First-principles data

Within r2SCAN+rVV10, C17H8AgF3N2O3S (P-1) is found to have an electrons per atom (filled shells, Ag 4d) of 9.8, a band centre from the valence band top (filled shells, Ag 4d) of -1.62 eV, an electrons per atom (filled shells, C 2p) of 2.7, a band centre from the valence band top (filled shells, C 2p) of -5.08 eV, an electrons per atom (filled shells, O 2p) of 4.9 and a band centre from the valence band top (filled shells, O 2p) of -3.48 eV.
Pd2Au3In2 (C2/m) was studied in r2SCAN meta-GGA, where its electrons per atom (filled shells, Pd 4d) equals 9.4, its band centre from the Fermi level (filled shells, Pd 4d) equals -2.76 eV, its electrons per atom (filled shells, Au 5d) equals 9.7, its band centre from the Fermi level (filled shells, Au 5d) equals -4.70 eV, its electrons per atom (filled shells, In 5s) equals 1.2 and its band centre from the Fermi level (filled shells, In 5s) equals -6.20 eV.
TaCrSi (Pnma) was studied in r2SCAN meta-GGA, where its electrons per atom (filled shells, Ta 5d) equals 4.1, its band centre from the Fermi level (filled shells, Ta 5d) equals -2.83 eV, its electrons per atom (filled shells, Cr 3d) equals 5.1, its band centre from the Fermi level (filled shells, Cr 3d) equals -2.36 eV, its electrons per atom (filled shells, Si 3p) equals 3.0 and its band centre from the Fermi level (filled shells, Si 3p) equals -4.04 eV.
La₆Co₂Zn (Immm) was studied in r2SCAN meta-GGA, where its electrons per atom (filled shells, La 5d) equals 2.4, its band centre from the Fermi level (filled shells, La 5d) equals -1.44 eV, its electrons per atom (filled shells, La 4f) equals 0.2, its band centre from the Fermi level (filled shells, La 4f) equals -1.22 eV, its electrons per atom (filled shells, Co 3d) equals 7.9 and its band centre from the Fermi level (filled shells, Co 3d) equals -1.64 eV.
Yb3GeO (Pnma) was studied in r2SCAN meta-GGA, where its electrons per atom (filled shells, Ge 4p) equals 3.0, its band centre from the Fermi level (filled shells, Ge 4p) equals -2.37 eV, its electrons per atom (filled shells, O 2p) equals 4.9 and its band centre from the Fermi level (filled shells, O 2p) equals -6.03 eV.
Within r2SCAN+rVV10, RbIn₅I₆ (C2/m) is found to have an electrons per atom (filled shells, Rb 4p) of 6.0, a band centre from the valence band top (filled shells, Rb 4p) of -11.13 eV, an electrons per atom (filled shells, In 5s) of 1.9, a band centre from the valence band top (filled shells, In 5s) of -3.23 eV, an electrons per atom (filled shells, In 5p) of 1.0 and an electrons per atom (filled shells, I 5p) of 5.3.
Y₃Mg₂Pd₄ (C2/m) was studied in r2SCAN meta-GGA, where its electrons per atom (filled shells, Y 4d) equals 2.0, its band centre from the Fermi level (filled shells, Y 4d) equals -2.16 eV, its electrons per atom (filled shells, Pd 4d) equals 9.4 and its band centre from the Fermi level (filled shells, Pd 4d) equals -3.35 eV.
Within r2SCAN meta-GGA, Ca₂Al₃ (Fdd2) is found to have an electrons per atom (filled shells, Al 3p) of 2.7 and a band centre from the Fermi level (filled shells, Al 3p) of -2.30 eV.